Computed values

compound & space group & case & method & remark & result \\
\hline
interstitial Cl in amorphous In-Ga-Zn oxide (In:Ga:Zn = 1:1:2) & - & at a site where it rests at charge -1 as a chloride ion, with Cl bonded to Ga at 2.61 Å, In at 2.62 Å, In at 2.70 Å, Fermi level at the conduction band minimum, against ½Cl2 & HSE06 (relaxed in HSE06) & a learned potential made the glass; not checked against measurements; one site in one model & formation energy in charge state -1 -1.01 eV \\
tetragonal CdPPd$_{5}$ & No. 123 & r2SCAN structure & r²SCAN + Boltzmann transport with a constant relaxation time & this method missed its lab check on Hall coefficients for a constant mean free path; the mean Hall coefficient's sign depends on the scattering that is assumed & low-field ordinary Hall constant at 295 K for a field applied along the a direction (positive if hole-like) 0.735 ×10⁻¹⁰ m³/C; low-field ordinary Hall coefficient R$_{H}$ at 295 K for B ∥ c -2.20 ×10⁻¹⁰ m³/C; orientation-averaged normal Hall coefficient at 295 K (low field, negative for n-type conduction) -0.244 ×10⁻¹⁰ m³/C \\
the reaction cyclo[CH2CH2CH2CHCH2CH2CHCH]* → cod* + H* on Si-terminated PtSi(011) (axes b < a < c) & - & cod: 1,5-cyclooctadiene & harmonic transition-state theory on optB88-vdW//rev-vdW-DF2 & the same calculation in rev-vdW-DF2 missed its lab check on barriers & log10 of the forward rate coefficient in s⁻¹ at 200 °C -5.3; log10 of the forward rate coefficient in s⁻¹ at 300 °C -2.0; log10 of the forward rate coefficient in s⁻¹ at 400 °C 0.3; lg(k$_{rev}$/s⁻¹) at 300 °C, site-normalised, unit coverages -2.9 \\
gas-phase dissociative ionization e⁻ + HfCp2(NH2) → HfCp(NH2)⁺ + Cp + 2 e⁻ & - & - & PBE0-D3(BJ)//ωB97X-D3(BJ) & not checked against measurements & thermochemical threshold E$_{th}$(0 K) 10.50 eV \\
InGaZnO$_{4}$ in a low-density amorphous state at 5.53 g/cm³ & - & nearest metal to an H on metal at an O vacancy holding two H (charge +2) & r²SCAN ΔSCF & not checked against measurements; a learned potential made the glass; some sites include a lasting rearrangement of the glass & site-to-site variation (1σ) in the Ga 2p core-level shift across the 4 sites where the atom in question is Ga 0.27 eV \\
gas-phase electron-impact dissociative ionization BHF$_{2}$ + e⁻ → H⁺ + BF$_{2}$ + 2e⁻ & - & - & B2GP-PLYP-D3(BJ)//ωB97X-D3(BJ) & not checked against measurements & thermochemical threshold E$_{th}$(0 K) 18.13 eV \\
alpha-quartz O$_{2}$Si & No. 154 & Cu atom occupying a Si lattice site (Cu$_{Si}$), charge 0, spin 3/2, about C2 symmetry, nucleus: Si with 4 O at 1.61 to 1.63 Å, 3.11 Å from the atom with the most spin, mean of 2 alike, the higher in isotropic coupling's size of 2 such & r²SCAN on HSE06 geometries & - & site spin magnetisation (Voronoi-cell integration) 0.004 electrons \\
hydroxylated m-HfO$_{2}$($\bar{1}$11) with terminal and bridging OH coverages of 2.3 and 2.3 nm⁻² & - & Si atom (bonded to 4 O, and to 2 O of the surface) of intact adsorbed Si(OEt)4, coverage 0.76 per nm² & PBEsol ΔSCF on r²SCAN+rVV10 geometries & its lab check passed, but had no case like this & Si 2p3/2 binding energy (referenced to the vacuum level of the adsorbate-free surface, calibrated to one measured line) 107.19 eV \\
clean Ti-terminated TiN(111) surface with an adsorbed Ni_3 cluster & - & lowest flat-lying form & DFT-PBEsol & the program warned about an electronic state; the slab's magnetism may be an artefact & closest Ni···Ni contact within the cluster 2.50 angstrom; minimum distance to surface Ti atoms 2.37 angstrom; total Bader charge of the cluster -2.10 e; total Hirshfeld spin moment of the cluster 0.3 μ_B; E$_{adh}$ (vs. isolated cluster at its as-adsorbed geometry, positive if bound) 11.04 eV \\
reaction Co(tmeda)Cl* + Al(CH3)2Cl2* → Co(tmeda)(CH3)Cl* + Al(CH3)Cl2* on Al/Co-terminated CoAl(110) & - & tmeda: tetramethylethylenediamine & harmonic transition-state theory on rev-vdW-DF2 & this method missed its lab check on barriers; a bond is so stretched that an adsorbate may be little more than its pieces; a pose with a barely broken bond is lower; the barrier may be far too high, as the path may not begin at the reactant's lowest pose; only an estimate, as no saddle converged & log10 of the forward rate constant in site⁻¹ s⁻¹ at 200 °C and unit coverages -18.2; log10 of the forward rate constant in site⁻¹ s⁻¹ at 300 °C and unit coverages -13.0; log10 of the forward rate constant in site⁻¹ s⁻¹ at 400 °C and unit coverages -9.3 \\
solution-phase exchange [BF(OH)$_{3}$]⁻ + HF ⇄ [BF$_{2}$(OH)$_{2}$]⁻ + H$_{2}$O (solvent: water) & - & - & ωB97M-V/SMD//B3LYP-D4 with 12 explicit outer waters plus a DLPNO-CCSD(T) correction found without them & not checked against measurements, and ωB97M-V/SMD's mean absolute error on binding constants is 1.8 log units & log K at 25 °C 4.7 \\
CoSi & P213 & Re on Si's site & LAK + defect scattering theory & not checked against measurements; only the initial slope, as a whole at.% may add far less; may not be converged with the cell's size & specific residual resistivity (dilute limit) 645 μΩ cm per at.% \\
short-circuited Ru(0001)/Hf$_{0.5}$Zr$_{0.5}$O$_{2}$(111)/Ru(0001) capacitor with a polar Pca2_1 film & - & 6 cation planes thick, ordered alloy, at +1% biaxial strain, hcp Ru strained to fit the film, abrupt single-domain model, polarization counted from cubic fluorite & r²SCAN+rVV10 & the same calculation in HSE06 missed its lab check & electron barrier Φ$_{e}$ at the interface with negative bound polarization charge 1.83 eV; n-type Schottky barrier with polarisation pointing towards the interface 2.02 eV; p-type SBH (polarization away from the interface) 2.72 eV; φ$_{Bp}$ at the interface where P points from the film into the electrode 2.52 eV \\
corundum-type Ga$_{2}$O$_{3}$ & - & Mg at an interstitial site (Mg$_{i}$) & HSE06 + a hydrogenic model with r²SCAN's band mass & a lower state may be missing; the host's gap may be too narrow; this method missed its lab check & transition level ε(+2/+1) measured from the VBM 4.57 eV; transition level ε(+2/+1) measured down from the CBM 0.07 eV; transition level ε(+1/0) measured from the VBM 4.62 eV; transition level ε(+1/0) measured down from the CBM 0.02 eV \\
2H-WSe2 (P63/mmc) with Nb on 2% of the W sites (3.2×10²⁰ cm⁻³) & - & bulk layered crystal, periodic array of neutral dopants, at the undoped r2SCAN+rVV10 lattice, no spin-orbit coupling & TASK on r²SCAN+rVV10 geometries & not checked against measurements & number of delocalised holes introduced per dopant 1 \\
wurtzite GaN with Ca on 12.5% of the cation sites and Si on 12.5% of the cation sites & - & stress-free, one quasi-random Ga36Ca6Si6N48 cell & DFT-r2SCAN & not checked against measurements & basal-plane static dielectric constant at fixed strain 10.56; κ$_{33}$ (static, fixed strain) 11.20 \\
Ni(111)-adsorbed Ni(CH$_{3}$N(CH$_{3}$)CH$_{2}$CHN(CH$_{3}$)CH$_{3}$)Cl$_{2}$ & - & - & rev-vdW-DF2 & some starts fell apart, so it may be short-lived & longest Ni–Cl bond in the adsorbed species 2.33 angstrom \\
rearranged form of amorphous Si3N4 with F and NH, after replacing 1.7 N per nm² by 3 F each & - & 1.16 nm² cell & rev-vdW-DF2//r²SCAN+rVV10 & a rebuilt layer, which a real surface needn't reach; one patch of a glass that a learned potential made & change in the vacuum level from the unmodified surface, with potentials aligned deep in the slab 0.01 eV \\
monoclinic HfO$_{4}$Zr & No. 7 & Ge atom occupying a Hf lattice site (Ge$_{Hf}$), polar orthorhombic phase, Hf and Zr in alternate (001) planes, charge +1, spin 1/2, about C1 symmetry, nucleus: O with 2 Hf at 2.01 to 2.24 Å and 1 Zr at 2.15 Å, 2.76 Å from the atom with the most spin & r²SCAN on HSE06 geometries & - & C$_{Q}$(¹⁷O) 1.53 MHz; site spin magnetisation (Voronoi-cell integration) 0.055 electrons \\
second intermediate in the aqueous oxidation of the Ga-P bond of Ga(OH)2(H2O)-PH2 (a cluster model of GaP) by H2O2 with H3O⁺ & - & 3 further explicit waters, etchant at 1 mol/L, its parts already together, multistep oxidation; at this point: with the bond whole and no new group other than water on the metal after the oxidant has split & ωB97M-V/SMD//B3LYP-D4 & - & Wiberg bond index (WBI) for the Ga-P bond to the departing group 0.81; IAO atomic charge at the Ga centre 1.15 e; leaving-phosphorus IAO charge 0.98 e \\
OH-terminated wz-CoO(0001), 5.7 bridge-bonded OH per nm², a model for cobalt's native oxide & - & reaction HfCl4 → HfCl3* + Cl*, 1.40 nm² cell & optB88-vdW//r²SCAN+rVV10 & r2SCAN+rVV10 missed its lab check on barriers; this method nearly closes the oxide's gap & E$_{TS}$ − E(separated reactants) -2.56 eV \\
SnO$_{2}$ (P42/mnm) at a substitutional Nb doping level of 5.7×10²⁰/cm³ (2.08% of Sn positions) & - & periodic array of neutral dopants, at the undoped r2SCAN lattice, no spin-orbit coupling & LAK on r²SCAN geometries & not checked against measurements; dopant states pin the Fermi level, so the carrier count is an estimate & mean energy of the lowest Nb d level in the conduction band (above the valence band edge) 2.97 eV; bottom of the lowest Nb d level in the conduction band (above the valence band edge) 2.95 eV; top of the lowest Nb d level in the conduction band (above the valence band edge) 2.98 eV; filling of the lowest Nb d level in the conduction band 7 %; share on Nb of the lowest Nb d level in the conduction band 72 % \\
clean (010)-oriented NiSi surface (Pnma convention, b shorter than a and c) & - & Mo atom (bonded to 5 Cl, and to 2 Si of the surface) of intact adsorbed MoCl5, coverage 0.89 per nm² & r²SCAN ΔSCF on r²SCAN+rVV10 geometries & not checked against measurements; the thin slab distorts; the surface is metastable, as it has a lower form; partly dissociated, with a bond stretched by over 18%; at best metastable, as a reacted form is lower; about the mean of a spin-split line; less sure for a transition metal in a compound & Mo 3d5/2 core-level shift vs. Mo bonded to 6 C in gaseous molybdenum hexacarbonyl (adsorbate-free surface work function added) -1.54 eV; initial-state part of the Mo 3d5/2 shift (relative to Mo bonded to 6 C in gaseous hexacarbonylmolybdenum, after adding the adsorbate-free surface's work function) 1.44 eV; final-state (screening) part of the Mo 3d5/2 shift (relative to Mo bonded to 6 C in gaseous hexacarbonylmolybdenum, after adding the adsorbate-free surface's work function) -2.98 eV \\
CH$_{3}$OH + O → CH$_{3}$O + OH reaction with all species adsorbed on Ru(0001) & - & - & harmonic transition-state theory on r²SCAN+rVV10//rev-vdW-DF2 & the same calculation in rev-vdW-DF2 missed its lab check on barriers & log10 of the forward rate constant in site⁻¹ s⁻¹ at 200 °C and unit coverages 7.8; log10 of the forward rate constant in site⁻¹ s⁻¹ at 300 °C and unit coverages 8.6; log10 of the forward rate constant in site⁻¹ s⁻¹ at 400 °C and unit coverages 9.1; lg(k$_{rev}$/s⁻¹) at 300 °C, site-normalised, unit coverages 9.0 \\
tetragonal PPd$_{5}$Tl & No. 123 & - & DFT-r2SCAN & - & a-axis length 3.964 angstrom; c lattice constant 7.068 angstrom \\
free pair of neutral silicon and argon atoms & - & lowest electronic state found, spin-unrestricted & scalar-relativistic r²SCAN & - & ⟨S²⟩ value at R = 1 Å 2.02; ⟨S²⟩ value at R = 1.1 Å 2.02; ⟨S²⟩ value at R = 1.2 Å 2.02; ⟨S²⟩ value at R = 1.3 Å 2.02; ⟨S²⟩ value at R = 1.4 Å 2.02; ⟨S²⟩ value at R = 1.5 Å 2.02 \\
chromium grain boundary diffusion in fcc gold at the Σ9 (221)[1$\bar{1}$0] symmetric tilt GB & - & - & DFT-r2SCAN & this method missed its lab check & energy of substitutional Cr above the most favourable Cr configuration there 0.00 eV; substitutional chromium–gold vacancy pair energy relative to the most stable chromium state there 0.41 eV; Cr interstitial(cy) energy relative to the Cr ground-state configuration there 0.76 eV \\
gaseous Ir(allyl)(C2H4)2 & - & - & ωB97M-V//PBE0-D3(BJ) & - & spin multiplicity of the lowest-energy spin state 1 \\
antipolar orthorhombic Pbca Hf$_{0.5}$Zr$_{0.5}$O$_{2}$ with a titanium cation fraction of 6.25% & - & clamped to the polar phase's (111) plane at -2% biaxial strain, in its own lowest orientation, one quasi-random Hf15Zr15Ti2O64 cell & r²SCAN+rVV10 & not checked against measurements & smallest pseudocubic lattice constant 4.962 angstrom; intermediate pseudocubic lattice parameter 5.017 angstrom; pseudocubic long-axis length 5.190 angstrom \\
cubic NiSi$_{2}$ & No. 225 & P randomly substituted for Si, 5.8 per 100 lattice sites, or 9% of the Si sites & DFT-PBEsol & - & calculated density 4.87 g/cm3; relative volume difference from the pristine crystal with the same number of sites (uncertain by 0.5 percentage points or more) 0.4 % \\
amorphous InGaZnO_x (In/Ga/Zn molar ratio 10/1/1) & - & In atom (bonded to 6 O; 2.73 Å from the defect) at interstitial H (charge -1; as H on metal; nearest metals In at 1.8 Å, In at 2.7 Å, In at 2.7 Å, In at 3.1 Å and In at 3.1 Å) & HSE06 on r²SCAN geometries & such values missed their lab check, which had only other elements; a learned potential made the glass; usually not the lowest form at this charge & ¹¹⁵In quadrupole coupling C_Q (eQV_zz/h) 168 MHz \\
O3 adsorbed on Rh(111) precovered with 2.0 CH2CHCH2 per nm² & - & 1.01 nm² cell & rev-vdW-DF2 & a stray imaginary mode, so a lower structure may lie near; an adsorbed state may be short-lived; it may split as it lands & minimum adsorbate–surface O–Rh distance 1.99 angstrom; O–O bond length in the adsorbate 1.48 angstrom \\